Calculated properties

α-cristobalite SiO2(101) with 4.9 single silanols per nm², reaction O-Al(iBu)2* + H → O-Al(iBu)* + isobutane (ligand's removal by a hydrogen atom; following O-H* + Al(iBu)3 → O-Al(iBu)2* + isobutane; the grafted Al is bonded to one O and one OH of the surface), 1.63 nm² cell; r2SCAN+rVV10 (remark: charges from the smooth valence density); AIM charge of the reacting Al atom in the transition structure: 2.25 e; AIM charge of the reacting C atom in the transition structure: -0.56 e; AIM charge of the reacting H atom in the transition structure: -0.17 e
β-Si3N4(0001) terminated with 6.0 NH2 and 6.0 NH groups per nm², reaction N-H* + N-Al(NH2)2* → (N)2Al(NH2)* + NH3 (condensation; following N-H* + AlMe3 → N-AlMe2* + CH4 and then N-AlMe2* + NH3 → N-AlMe(NH2)* + CH4 and then N-AlMe(NH2)* + NH3 → N-Al(NH2)2* + CH4; the grafted Al is bonded to one N and two NH2 of the surface), simulation cell of area 1.50 nm²; r2SCAN+rVV10 (remark: charges from the smooth valence density); AIM charge of the reacting Al atom in the transition structure: 2.44 e